We ran DFT (LDA) on ordered Sn0.8Ge0.2Te (I4) (remark: without LO-TO splitting) and found that its highest optical phonon frequency at Γ is 128 cm⁻¹. We ran DFT-HSE06 on MoIr (P4/mmm) (on the lattice of VIr) (remark: without LO-TO splitting) and found that its highest optical phonon frequency at Γ is 225 cm⁻¹. We ran PET-OMat-S (machine-learned potential) on GaAl3N2As2 (P3m1) (remark: without LO-TO splitting) and found that its highest optical phonon frequency at Γ is 662 cm⁻¹. When TiNbGaAl (Pmmm) (-1% biaxial strain in the (100) plane) is calculated with DFT-PBEsol (remark: without LO-TO splitting), the highest optical phonon frequency at Γ is 333 cm⁻¹. We ran DFT-PBEsol on MgAgCl3 (R-3) (+4.5% biaxial strain in the (0001) plane) (remark: without LO-TO splitting) and found that its highest optical phonon frequency at Γ is 265 cm⁻¹. We ran DFT-HSE06 on NbPd2Al (P4/mmm) (at 2 GPa) (remark: without LO-TO splitting) and found that its highest optical phonon frequency at Γ is 314 cm⁻¹. We ran DFT (LDA) on cubic monocalcium silicate perovskite (Pm-3m) (-1% uniaxial strain along [001]) (remark: without LO-TO splitting) and found that its highest optical phonon frequency at Γ is 803 cm⁻¹. We ran DFT-r2SCAN on BaPdTe (I41md) (remark: without LO-TO splitting) and found that its highest optical phonon frequency at Γ is 153 cm⁻¹.